BiAgBaSe3 [P21/m, no. 11] by MACE-MPA-0+D3(BJ) (machine-learned potential) => cell volume per atom 28.4 A^3/atom
SnIn5Ni6 [R32, no. 155], +0.75% shear strain between [0001] and [1-100] by AM05 => DOS within ~0.4 eV of E_F 0.545 states/eV per atom
GaSnTlF6 [P3, no. 143] by TASK (remark: doubtful) => hole effective mass (harmonic mean over directions) 3.732 m₀
β-oxalic acid, at 4 GPa by DD-PBE0 => calculated minimum vertical band gap 7.072 eV
ordered NbOI0.5Br1.5 [P1, no. 1] by DFT (LDA) => calculated minimum vertical band gap 0.854 eV
Rb2SO2F4 [I4/mmm, no. 139] by hybrid DFT (HSE06) => calculated minimum vertical band gap 6.464 eV, VRH shear modulus G 8.43 GPa, modulus of elasticity (Hill average) 22.07 GPa, Voigt-Reuss-Hill Poisson ratio ν_VRH 0.309, polycrystalline P-wave velocity 3.032 km/s, shear sound speed (polycrystalline) 1.593 km/s
LuSbO4 [C2/m] by optB88-vdW => effective mass of electrons 0.51 m₀
Mg6In2N [P4/mmm] by hybrid DFT (HSE06) (remark: without LO-TO splitting) => maximum zone-center phonon frequency (no LO-TO splitting) 491 cm-1
In4N3As [Pmm2] by DFT (r2SCAN) (remark: without LO-TO splitting) => maximum zone-center phonon frequency (no LO-TO splitting) 531 cm-1
FeCrSe2 [P-4m2, no. 115] by DFT (LDA) (remark: not the ground state) => DOS within ~0.2 eV of E_F 0.566 states/eV per atom, mean Fermi velocity ⟨v_F⟩ 2.606 10⁵ m/s, spin polarization around the Fermi energy -8.82 %, largest atomic spin magnetic moment 1.705 μB
Lu2AlSi2 [Immm] by r²SCAN+SOC => calculated electronic band gap 0.00 eV
W2Sr3O9 [R-3m, no. 166] by WC (remark: doubtful: it includes the strain energy of another functional's geometry) => formation enthalpy -2.74 eV atom⁻¹